compound	symmetry	case	theory	remark	formation enthalpy [eV]
CaMoSiO5	C2/c	neutral O vacancy (site 2 of 3), 32-atom cell, from the pure elements	GGA-PBEsol	-	5.34
In4Ga3P2As5	R3m	neutral phosphorus interstitial, 42-atom host supercell, chemical potentials taken from the elemental phases	r²SCAN+D4	doubtful: it includes the strain energy of another functional's geometry	1.96
NbW2MoTe8	P3m1	neutral niobium-on-tellurium antisite (site 4 of 8), 36-atom host supercell, chemical potentials taken from the elemental phases	rVV10	-	2.79
Ru4Zn2GaGe	P4/mmm	neutral germanium-on-ruthenium antisite, 32-atom host supercell, chemical potentials taken from the elemental phases	PET-OMat-S (machine-learned potential)	-	0.72
La3CuO6	Cmc21	neutral O vacancy (site 4 of 4), 40-atom cell, from the pure elements	HSE	-	1.03
Ti4AuSbN2	P-6m2	neutral antimony-site vacancy, 32-atom host supercell, chemical potentials taken from the elemental phases	vdW-DF-cx	doubtful: it includes the strain energy of another functional's geometry	0.77
ordered Ga0.25Al0.75As0.625Sb0.375	Cm	neutral gallium-site vacancy (next to 2 As and 2 Sb), 32-atom host supercell, chemical potentials taken from the elemental phases	r²SCAN	doubtful	2.94
Mg2ZrPt3	P4/mmm	neutral zirconium-on-platinum antisite (next to 8 Mg and 4 Pt), 24-atom host supercell, chemical potentials taken from the elemental phases	MS-B86bl	doubtful: it includes the strain energy of another functional's geometry	2.89
Sc2WBiO8	Cmmm	neutral scandium-site vacancy, 24-atom host supercell, chemical potentials taken from the elemental phases	HSE	doubtful: it includes the strain energy of another functional's geometry	13.57
NbW2MoB4	Amm2	neutral B vacancy (site 3 of 3), 24-atom cell, from the pure elements	PET-MAD-S 1.6 (machine-learned potential)	-	1.22
Ba2CuO2F	R-3m	neutral oxygen-site vacancy, 42-atom host supercell, chemical potentials taken from the elemental phases	N12	doubtful: it includes the strain energy of another functional's geometry	4.86
calcium sulfate (CaSO4)	I41/a	neutral oxygen interstitial, 24-atom host supercell, chemical potentials taken from the elemental phases	DFT-LDA	doubtful: it includes the strain energy of another functional's geometry	1.63
Si7C	I-42m	neutral C interstitial, 32-atom cell, Si-rich	GGA-PBEsol	-	1.95
CsY2F7	Cmmm	neutral fluorine-site vacancy (site 2 of 3), 40-atom host supercell, chemical potentials taken from the elemental phases	GGA-PBEsol	-	6.61
ordered PbS0.375Se0.125Te0.5	R-3m	neutral selenium-on-lead antisite (next to 3 S and 3 Te), 32-atom host supercell, chemical potentials taken from the elemental phases	GGA-PBEsol	-	1.92
TaMo4Si3	C2/c	neutral tantalum-site vacancy, 32-atom host supercell, chemical potentials taken from the elemental phases	GGA-PBEsol	-	1.49